PBE+D3(BJ) predicts that a sheet of Ta2SnSe6 in C2/m (1 layer) has a DOS near E_F (about ±0.2 eV) of 0.323 states/eV per atom.